Formula & Symmetry & Case & Theory & Remark & Isotropic ³¹P hyperfine coupling a [MHz] & Axial ³¹P hyperfine coupling b (A∥ = a + 2b) [MHz] \\
\hline
zinc-blende InP & F-43m & P on In's site, charge +1, spin 1/2, about C3v symmetry, nucleus: P with 1 P at 2.28 Å and 3 In at 2.62 to 2.66 Å, 3.98 Å from the atom with the most spin, mean of 3 alike & r²SCAN on HSE06 geometries & its structure isn't quite that of the measured centre; the isotropic part lacks core polarization & 101 & 19.7 \\
zinc blende GaP & #216 & nitrogen substituting for phosphorus adjacent to a gallium vacancy, charge -1, spin 1, about C3v symmetry, nucleus: P with 3 Ga at 2.34 to 2.36 Å, with the most spin, mean of 3 alike & r²SCAN on HSE06 geometries & the isotropic part lacks core polarization & 270 & 71.8 \\